DFT results

crystal; space group; method; lowest optical phonon at the zone centre (negative if imaginary) [cm⁻¹]
BiSc2Se; Pmmn, orthorhombic; HSE06; 39.94
PdMoSi; Pnma, orthorhombic; r2SCAN; 89.68
InSc2S; R3m, rhombohedral; MACE-MPA-0 (machine-learned potential); 83.02
HfCs2F4Cl2; C2/m, monoclinic; PBEsol; 27.30